- α-Al2O3 [R-3c], Ca on Al's site, charge -1: DFT-PBEsol on-site force constant of Ca (softest direction) 12.9 eV/Å², on-site force constant of Ca (intermediate direction) 23.6 eV/Å², on-site force constant of Ca (stiffest direction) 23.6 eV/Å²